Sr2Fe3O5 [Cmmm], on the lattice of Sr2Cu3O5 | PBEsol | total magnetic moment per atom 0.94 μB per atom
LaO6OsRa2 [Fm-3m], +2% (001) biaxial strain | r²SCAN | total magnetic moment per atom 0.30 μB per atom
ordered Fe3Ga0.5In0.5 [P4/mmm] | HSE06 (remark: doubtful: it relaxed to a cell whose proportions differ from the given one's by over 8%) | total magnetic moment per atom 2.14 μB per atom
Cl6CsNiRh [P-31m] | HSE06 | total magnetic moment per atom 0.22 μB per atom
PuGa [P4/mmm] | PBEsol (remark: not the ground state) | total magnetic moment per atom 2.63 μB per atom
Ni2Cu [P-3m1] | r²SCAN-L | total magnetic moment per atom 0.34 μB per atom
AgAlMoPt [F-43m] | LDA | total magnetic moment per atom 0.15 μB per atom
Cl6CuNiRb2 [P-3m1], under biaxial strain of +2% in the (0001) plane, other dimensions fixed | HSE06 | total magnetic moment per atom 0.30 μB per atom
Bi2LiO6Os [R3] | r²SCAN | total magnetic moment per atom 0.30 μB per atom
BaCaO6RuSr [F-43m] | HSE06 (remark: not the ground state) | total magnetic moment per atom 0.20 μB per atom
Al2CoPt [P1] | r²SCAN | total magnetic moment per atom 0.26 μB per atom
Mg2Co2Ga [Immm] | r²SCAN | total magnetic moment per atom 0.34 μB per atom
FeNi3S4 [P-43m] | TASK (remark: doubtful) | total magnetic moment per atom 0.03 μB per atom
Ir7Ni [Fm-3m], +3% uniaxial strain along [110], other dimensions held | r²SCAN | total magnetic moment per atom 0.33 μB per atom
Ge2Mn3Pb [P6/mmm] | WC | total magnetic moment per atom 0.95 μB per atom
S3SeVW [P3m1] | MS-PBEl | total magnetic moment per atom 0.16 μB per atom